DFT results

We ran optB88-vdW on AuPt3La (Imm2) (remark: doubtful: it includes the strain energy of another functional's geometry) and found that its mixing enthalpy with respect to I4/mmm LaAu4 and I4/mmm LaPt4 is 4.535 meV atom⁻¹.
We ran PBEsol on Au2Pt2La (Immm) (remark: doubtful: the cell and its end members may not have kept one structure) and found that its mixing enthalpy with respect to I4/mmm LaAu4 and I4/mmm LaPt4 is -23.20 meV atom⁻¹.